θ-aluminium oxide, silicon–silicon complex (Si<sub>Al</sub>–Si<sub>Al</sub>), charge -1, spin 1/2, on the Al site with 4 O at a mean 1.77 Å and the Al site with 6 O at a mean 1.93 Å, about Cs symmetry, nucleus: O with 3 Al at 1.77 to 1.82 Å, 3.25 Å from the atom with the most spin by r2SCAN on HSE06 geometries (remark: this charge is never the stable one) → ¹⁷O nuclear quadrupole coupling e²Qq/h 3.42 MHz, spin density integrated over the atom's Voronoi cell 0.057 electrons
zinc(II) oxide (ZnO), silver–nitrogen complex (Ag<sub>Zn</sub>–N<sub>O</sub>), charge 0, spin 1, about C1 symmetry, nucleus: O with 3 Zn at 1.93 to 1.94 Å and 1 Ag at 2.25 Å, 3.44 Å from the atom with the most spin by r2SCAN on HSE06 geometries (remark: the ground state is unsure) → ¹⁷O nuclear quadrupole coupling e²Qq/h 1.08 MHz, spin density integrated over the atom's Voronoi cell 0.063 electrons
monoclinic HfO2 (space group P21/c), N on O's site next to Nb on Hf's site, charge -1, spin 1/2, on the O site with 4 Hf at a mean 2.20 Å, about C1 symmetry, nucleus: O with 3 Hf at 2.13 to 2.25 Å and 1 Nb at 2.17 Å, 2.17 Å from the atom with the most spin by PBEsol on HSE06 geometries (remark: the sign means little, as η is near 1) → ¹⁷O nuclear quadrupole coupling e²Qq/h -1.23 MHz
HfSiO4 (space group I41/amd), B on Si's site next to Y on Hf's site, charge -1, spin 1/2, about Cs symmetry, nucleus: O with 1 Si at 1.63 Å and 2 Hf at 2.12 to 2.24 Å, 4.56 Å from the atom with the most spin, mean of 2 alike by r2SCAN on HSE06 geometries (remark: the sign means little, as η is near 1) → ¹⁷O nuclear quadrupole coupling e²Qq/h -2.58 MHz